Relaxed structures from a DFT study of the gas-phase oxidative addition Rh(EtCp)(CO) + HBr → RhH(EtCp)Br(CO)

They can include metastable forms and fragments. Learned potentials proposed many of the starting structures.

A free molecule (1 Br, 8 C, 10 H, 1 O and 1 Rh atoms, singlet), relaxed in ωB97X-D3(BJ):
21
pbc="F F F"
Rh 0.675 0.664 1.172
Br 2.859 0.063 0.23
C 0.156 -2.121 -1.578
H 0.569 -2.664 -2.441
H 0.827 -2.288 -0.72
H -0.827 -2.562 -1.348
C 0.051 -0.63 -1.884
H 1.042 -0.235 -2.155
H -0.608 -0.46 -2.754
C -0.478 0.194 -0.745
C -0.245 1.618 -0.577
H 0.323 2.244 -1.264
C -0.935 2.053 0.587
H -0.97 3.07 0.974
C -1.497 0.897 1.208
H -2.089 0.889 2.123
C -1.256 -0.24 0.345
H -1.589 -1.259 0.531
C 1.118 -0.245 2.749
O 1.406 -0.789 3.705
H 1.466 1.802 1.843

The reactants' complex (1 Br, 8 C, 10 H, 1 O and 1 Rh atoms, singlet), relaxed in ωB97X-D3(BJ):
21
pbc="F F F"
Rh 0.528 0.619 -1.104
C -2.393 -0.874 0.812
H -2.557 -0.437 -0.185
H -2.212 -1.952 0.68
H -3.323 -0.763 1.392
C -1.227 -0.195 1.526
H -1.092 -0.65 2.524
H -1.459 0.868 1.704
C 0.091 -0.28 0.8
C 0.552 -1.378 -0.018
H -0.032 -2.241 -0.329
C 1.873 -1.074 -0.406
H 2.496 -1.669 -1.076
C 2.301 0.127 0.283
H 3.289 0.581 0.207
C 1.227 0.593 1.054
H 1.217 1.469 1.702
C -1.02 1.544 -1.457
O -1.992 2.122 -1.676
Br 1.514 1.182 -3.324
H 2.222 2.404 -3.105
